Calculated properties

GFN1-xTB (tight binding) predicts that trigonal InGaN2 [P3m1, No. 156] (remark: without LO-TO splitting) has a top optical phonon of 465 cm⁻¹.